{"formula": "4H-SiC", "sg": "P63mc", "case": "Ni on Si's site, 4H polytype, charge 0, spin 1, on the hexagonal site of Si, about Cs symmetry, nucleus: C with 4 Si at 1.88 to 1.89 Å, 4.75 Å from the atom with the most spin", "xc": "PBEsol on HSE06 geometries", "isotropic ¹³C hyperfine coupling a [MHz]": 5.72, "axial ¹³C hyperfine coupling b (A∥ = a + 2b) [MHz]": 1.36, "net spin on the atom (in its Voronoi cell) [electrons]": 0.026}
{"formula": "bare (0001)-oriented cobalt surface", "case": "C atom (bonded to 3 H and C) of intact adsorbed EtSH, coverage 1.19 × 10¹⁴ cm⁻²", "xc": "r2SCAN ΔSCF on r2SCAN+rVV10 geometries", "remark": "not checked against measurements; at best metastable, as a reacted form is lower", "initial-state part of the C 1s shift (relative to C bonded to 3 H and C in gaseous EtSH, after adding the adsorbate-free surface's work function) [eV]": 1.37}
{"formula": "product-side complex on the gas-phase ligand-exchange pathway from Al(CH3)2Cl + Al(C2H5)3 to Al(C2H5)(CH3)2 + Al(C2H5)2Cl", "case": "singlet state", "xc": "r2SCAN-D4//ωB97X-D3(BJ)", "remark": "not checked against measurements", "enthalpy at 298 K relative to the separated reactants [kJ/mol]": -109.6}
{"formula": "amorphous Ti37Al27C36", "case": "spin-unpolarized, bonds defined by d ≤ r_cov(A) + r_cov(B) + 0.45 Å", "xc": "r2SCAN", "remark": "a learned potential made the glass", "mean number of Al neighbours of Al": 2.96, "mean number of C neighbours of Al": 1.47, "mean number of Ti neighbours of Al": 4.70, "mean number of Al neighbours of C": 1.10, "mean number of C neighbours of C": 0.45, "mean number of Ti neighbours of C": 4.58}